Compound, Space group, System, Method, Mean atomic volume [Å3/atom]
Co2Pt2Ni3Al7, P4/mmm, -1% biaxial strain in the (001) plane, PBEsol, 12
cubic Ti5Rh3, Im-3m, -, mBEEF, 15
CoAuCu4Sn6, P-3m1, at 20 GPa, SevenNet-l3i5 (machine-learned potential), 17
rhombohedral Pb4Sn3Te7, R3m, -, PBEsol, 32
hexagonal LiTaO2, P63/mmc, -, AM05, 9
orthorhombic ordered PbSe0.75Te0.25, Pmmm, -, GFN1-xTB (tight binding), 27
trigonal WMo2S2Te4, P3m1, +2% uniaxial deformation along [11-20], PET-OMAD-S+D3(BJ) (machine-learned potential), 21
BaSrHfS4, I4mm, -, PBEsol, 26